Simulation summary

With r2SCAN+U, we obtain for AlSc2FeO6(10-13) in P-6m2 a specific surface energy of 1.56 J m-2.